Calculated properties

Formula & System & Method & Remark & Vacancy-mechanism activation energy referenced to Ni self-diffusion, ΔEm − Eb with Eb positive for attraction [eV] \\
\hline
B on Ni's site in amorphous Ni60Nb40 & mean over sites & PBEsol on r2SCAN geometries & the same calculation in r2SCAN missed its lab check; a learned potential made the glass; some hops differ from the host atom's; only 2 sites gave a value; sites were chosen for an easy hop of the host's atom & 0.07 \\
Ge on Ni's site in amorphous Ni50Zr50 & mean over sites & DFT (r2SCAN) & this method missed its lab check; a learned potential made the glass; only 2 sites gave a value; sites were chosen for an easy hop of the host's atom & 0.06 \\
amorphous Ni50Ta50 with one Ni atom replaced by Pt & mean over sites & RPBE on r2SCAN geometries & the same calculation in r2SCAN missed its lab check; a learned potential made the glass; only 2 sites gave a value; sites were chosen for an easy hop of the host's atom & -0.02 \\